## PdCsCl<sub>3</sub> (space group C2/m), lattice parameters set to CsPdBr<sub>3</sub> values
hybrid DFT (HSE06) results
mean distance to the nearest neighbour: 2.578 Å
mean distance from the Cl site to its first shell of neighbours: 2.310 Å

## wolframite-type WMgO<sub>4</sub> (space group P2/c), under +1.12% shear between [100] and [010]
DFT (r2SCAN) results
mean distance to the nearest neighbour: 1.870 Å
shortest distance from O to its first shell of neighbours: 1.788 Å
longest distance from O to its first shell of neighbours: 2.156 Å

## SnSrF<sub>6</sub> (space group P312), under +1.8% shear between [11-20] and [1-100]
DFT (r2SCAN) results
mean distance to the nearest neighbour: 2.029 Å
shortest distance from Sn to its first shell of neighbours: 1.972 Å
longest distance from Sn to its first shell of neighbours: 1.974 Å

## B<sub>2</sub>Ga<sub>2</sub>Al<sub>3</sub>P<sub>7</sub> (space group R3m), lattice parameters set to B<sub>2</sub>Ga<sub>2</sub>Al<sub>3</sub>As<sub>7</sub> values
DFT (r2SCAN) results
mean distance to the nearest neighbour: 2.277 Å
mean distance from the P site to its first shell of neighbours: 2.355 Å